Calculated properties

When Pt replacing Au (Pt_Au) in HfAu2Al (Fm-3m) (1/16 substitution) is calculated with vdW-DF2 (remark: doubtful), the density of states within about 0.4 eV of the Fermi level is 0.342 states/eV per atom.

We ran AM05 on CoNi4 (I4/m) and found that its density of states within about 0.4 eV of the Fermi level is 1.365 states/eV per atom, its spin polarisation near the Fermi level is -66.71 % and its largest spin moment on one atom is 1.724 μB.

We ran HSE06 hybrid DFT on Ti3SiCN (P-3m1) and found that its density of states within about 0.4 eV of the Fermi level is 0.251 states/eV per atom.

We ran DFT (PBEsol) on ordered MgIn0.8Ga0.2 (P4/mmm) and found that its density of states within about 0.4 eV of the Fermi level is 0.376 states/eV per atom.

When ordered BaMg0.5Zn1.5Al2 (P-4m2) is calculated with HSE06 hybrid DFT, the density of states within about 0.4 eV of the Fermi level is 0.434 states/eV per atom.

We ran vdW-DF3-opt2 on Hf3SiC (Cmcm) and found that its density of states within about 0.4 eV of the Fermi level is 0.540 states/eV per atom.

When Ti4NiAl7 (Immm) is calculated with r²SCAN-L, the density of states within about 0.4 eV of the Fermi level is 0.551 states/eV per atom.

When a neutral vacant S site (Va_S) (site 2 of 4) in ZrWMo2S8 (P-6m2) (36 atoms per supercell) is calculated with DFT-LDA, the density of states within about 0.4 eV of the Fermi level is 0.182 states/eV per atom.

When BaIrGe3 (I4mm) is calculated with r²SCAN+SOC, the density of states within about 0.4 eV of the Fermi level is 0.385 states/eV per atom.

When CaNiGa6 (P4/mmm) is calculated with LDA (VWN) (remark: doubtful: the average over energy may be far from the value at the Fermi level itself, and can even change the other way), the density of states within about 0.4 eV of the Fermi level is 0.282 states/eV per atom.

When Ti6Rh7Al16 (Fm-3m) is calculated with r²SCAN+rVV10, the density of states within about 0.4 eV of the Fermi level is 0.531 states/eV per atom.

When Ta8Mo (I4/mmm) is calculated with HSE06 hybrid DFT, the density of states within about 0.4 eV of the Fermi level is 1.057 states/eV per atom.

We ran r2SCAN meta-GGA on Ta3Ir (Pm-3n) and found that its density of states within about 0.4 eV of the Fermi level is 0.498 states/eV per atom.

We ran rVV10 on Ag2CuSn (P4/mmm) and found that its density of states within about 0.4 eV of the Fermi level is 0.313 states/eV per atom.

When Ga replacing Ti (Ga_Ti) in Ti2C (I41/amd) (1/16 substitution) is calculated with DFT (PBEsol), the density of states within about 0.4 eV of the Fermi level is 0.572 states/eV per atom.

We ran r2SCAN meta-GGA on a neutral vacant Ta site (Va_Ta) (17-fold site) in Ta3GeN (Cmcm) (30 atoms per supercell) and found that its density of states within about 0.4 eV of the Fermi level is 0.437 states/eV per atom.

When Pb substituting for Ga (next to 6 Ga and 6 Ta) in Ta3MoGa2C2 (P3m1) (1 in 8) is calculated with r2SCAN meta-GGA, the density of states within about 0.4 eV of the Fermi level is 0.410 states/eV per atom.

When Zn replacing Al (Zn_Al) in ZrAuAl2 (P4/mmm) (1/16 substitution) is calculated with WC, the density of states within about 0.4 eV of the Fermi level is 0.408 states/eV per atom.

We ran r2SCAN meta-GGA on Hf2Zr2TaS10 (P-3m1) and found that its density of states within about 0.4 eV of the Fermi level is 0.202 states/eV per atom.

We ran HSE06 hybrid DFT on S replacing N (S_N) (site 2 of 2) in Ga6N2PAs3 (P1) (1/4 substitution) and found that its density of states within about 0.4 eV of the Fermi level is 0.084 states/eV per atom.

We ran r2SCAN meta-GGA on a neutral Mg interstitial (Mg_i) in MgCu6O8 (Fm-3m) (30 atoms per supercell) and found that its density of states within about 0.4 eV of the Fermi level is 0.397 states/eV per atom.

When S replacing Se (S_Se) (site 3 of 4) in TaMo3Se8 (Pmm2) (1/16 substitution) is calculated with r2SCAN meta-GGA (remark: doubtful: the cells may differ in a second way, such as a distortion that only some of them made, so their differences needn't come from the stated change), the density of states within about 0.4 eV of the Fermi level is 0.248 states/eV per atom.

We ran DFT (PBEsol) on TiIrCoAl (F-43m) and found that its density of states within about 0.4 eV of the Fermi level is 0.514 states/eV per atom and its largest spin moment on one atom is 0.929 μB.

When Pd2Au3Cu (C2/m) is calculated with HSE06 hybrid DFT, the density of states within about 0.4 eV of the Fermi level is 0.271 states/eV per atom.

When Au replacing Ir (Au_Ir) in D019 MoIr3 (1/18 substitution) is calculated with OFR2, the density of states within about 0.4 eV of the Fermi level is 0.701 states/eV per atom.

We ran r2SCAN meta-GGA on Ta replacing Zr (Ta_Zr) (site 2 of 2) in ordered Hf0.25Zr0.5Ti0.25N (P3m1) (1/8 substitution) and found that its density of states within about 0.4 eV of the Fermi level is 0.296 states/eV per atom.

We ran r2SCAN meta-GGA on Sn2Ge3 (I41) and found that its density of states within about 0.4 eV of the Fermi level is 0.037 states/eV per atom.

When W replacing Ti (W_Ti) (site 3 of 3) in Zr2Ti5N7 (I4/mmm) (20% W doping) is calculated with v2-sregTM, the density of states within about 0.4 eV of the Fermi level is 0.453 states/eV per atom.

When neutral antisite W on the Ni sublattice (W_Ni) in WCo2Ni (P4/mmm) (32 atoms per supercell) is calculated with DFT (PBEsol), the density of states within about 0.4 eV of the Fermi level is 0.809 states/eV per atom.

When a neutral S vacancy (site 1 of 2) in BaLaMn2S5 (P4/mmm) (36-atom cell) is calculated with HSE06 hybrid DFT (remark: not the ground state), the density of states within about 0.4 eV of the Fermi level is 0.027 states/eV per atom, the spin polarisation near the Fermi level is 99.56 %, the net spin moment of the cell is 38 μB and the largest spin moment on one atom is 4.405 μB.

When Mo replacing Nb (Mo_Nb) in Sc2NbZn (P4/mmm) (1/8 substitution) is calculated with r²SCAN-L (remark: doubtful: the average over energy may be far from the value at the Fermi level itself, and can even change the other way), the density of states within about 0.4 eV of the Fermi level is 0.919 states/eV per atom.

We ran N12 on Mg2Ga5 (I4/mmm) and found that its density of states within about 0.4 eV of the Fermi level is 0.282 states/eV per atom.